Simulation summary

We ran HSE06 on r²SCAN+rVV10 geometries on anatase TiO₂ co-doped with 1 La and 1 V on Ti sites per 16 formula units (lowest in energy of the arrangements tried, cell shape and volume relaxed) (remark: the same calculation in r2SCAN+rVV10 missed its lab check; the rutile cell is partly reconstructed; the rutile cell can't hold a distortion that may lower it; these methods wrongly put other TiO2 phases below rutile) and found that its energy difference ΔE relative to the rutile structure is -95.1 meV per formula unit.
When the 16-formula-unit anatase TiO₂ cell containing 1 In_Ti and 1 Cl_O (lowest in energy of the arrangements tried, cell shape and volume relaxed) is calculated with HSE06 on r²SCAN+rVV10 geometries (remark: the same calculation in r2SCAN+rVV10 missed its lab check; the rutile cell can't hold a distortion that may lower it; these methods wrongly put other TiO2 phases below rutile), the energy difference ΔE relative to the rutile structure is -38.0 meV per formula unit.
When the 16-formula-unit anatase TiO₂ cell containing 1 Y_Ti and 1 Cl_O (lowest in energy of the arrangements tried, cell shape and volume relaxed) is calculated with LDA (remark: the same calculation in r2SCAN+rVV10 missed its lab check; the rutile cell can't hold a distortion that may lower it; these methods wrongly put other TiO2 phases below rutile), the energy difference ΔE relative to the rutile structure is 2.5 meV per formula unit.